DFT results

Task: estimate the DFT (r2SCAN) result for the indium gallium aluminum antimonide InGaAlSb₃ in P3m1.
Answer: shear modulus (VRH average) 28.18 GPa, aggregate Young's modulus Y (VRH) 71.25 GPa, elastic constant C11 92.53 GPa, elastic constant C12 31.66 GPa and elastic constant C13 26.83 GPa

Task: estimate the r2SCAN+D4 result for mercury difluoride (HgF₂) in Fm3̄m.
Answer: shear modulus (VRH average) 19.32 GPa, aggregate Young's modulus Y (VRH) 54.69 GPa, maximum zone-centre vibrational frequency of the computational cell 377.9 cm^-1, isotropic Poisson ratio (VRH) 0.415, polycrystalline longitudinal elastic wave velocity v_l 3.780 km s⁻¹ and aggregate shear-wave velocity V_S 1.438 km s⁻¹

In experiments on Co (hcp, P63/mmc), the Young's modulus is 207 GPa. In experiments on Co (ε, hexagonal, P63/mmc), the shear modulus is 76 GPa.
Task: estimate the MEAM (force field) result for Co in Im-3m (remark: doubtful: the cell is unstable against strain in DFT).
Answer: shear modulus (VRH average) 79.22 GPa, aggregate Young's modulus Y (VRH) 209.6 GPa, elastic constant C11 240.7 GPa, elastic constant C12 174.9 GPa and elastic constant C44 140.7 GPa

Q: What does DFT (PBE) give for PbGe₂Se₃ in P3̄m1?
A: The shear modulus (VRH average) is 37.15 GPa, the aggregate Young's modulus Y (VRH) is 90.45 GPa, the elastic constant C11 is 98.91 GPa, the elastic constant C12 is 21.98 GPa, the elastic constant C13 is 37.20 GPa and the elastic constant C33 is 89.84 GPa.

Task: estimate the SevenNet-0 (machine-learned potential) result for the iron palladium nitride Fe₃PdN in Pm3̄m.
Answer: shear modulus (VRH average) 72.01 GPa, aggregate Young's modulus Y (VRH) 195.6 GPa, elastic constant C11 353.0 GPa, elastic constant C12 167.3 GPa and elastic constant C44 60.71 GPa

Task: estimate the SevenNet-l3i5 (machine-learned potential) result for the barium lead zirconium oxide BaPbZr₂O₆ in Pmm2.
Answer: shear modulus (VRH average) 62.07 GPa, aggregate Young's modulus Y (VRH) 159.8 GPa, isotropic Poisson ratio (VRH) 0.287, polycrystalline longitudinal elastic wave velocity v_l 5.554 km s⁻¹, aggregate shear-wave velocity V_S 3.037 km s⁻¹ and Debye temperature (elastic) 405.5 K

Task: estimate the r2SCAN+SOC result for TaP in I41md.
Answer: shear modulus (VRH average) 125.1 GPa, aggregate Young's modulus Y (VRH) 313.8 GPa, elastic constant C11 372.7 GPa, elastic constant C12 166.6 GPa, elastic constant C13 136.4 GPa and elastic constant C33 307.6 GPa

Q: What does MACE-MPA-0 (machine-learned potential) give for Zn4HgS5 in I-4m2?
A: The shear modulus (VRH average) is 26.98 GPa, the aggregate Young's modulus Y (VRH) is 71.20 GPa, the elastic constant C11 is 110.5 GPa, the elastic constant C12 is 28.77 GPa, the elastic constant C13 is 56.02 GPa and the elastic constant C33 is 89.50 GPa.